Computed values

- amorphous InGaZnO4 of low density (4.75 g/cm³), O atom (bonded to 1 In, 1 Ga and 1 Zn at 1.85 to 2.16 Å), defect-free, quenched sample 2: LAK on r2SCAN geometries (remark: such values missed their lab check; a learned potential made the glass) ¹⁷O C_Q 4.62 MHz